Formula & Space group & Theory & ΔEf [eV atom⁻¹] \\
\hline
Au3Ag2 & C2/m & r2SCAN+rVV10 & -0.06 \\
Ti2Pt2GeSi & P-4m2 & DFT (PBEsol) & -0.94 \\